interstitial O near the interface of SiO2 on Si0.75Ge0.25(001) strained to Si, 1.9 Å into the amorphous SiO2 from interface 1, bonded to 1 Ge + 2 Si at charge +1, bonded to 2 Si at charge -2 by HISS (remark: one site in one model; one charge is only metastable; its depth differs with its charge; the same calculation in HSE06 missed its lab check) -> transition level above valence band of Si0.75Ge0.25 (+1/0) -1.55 eV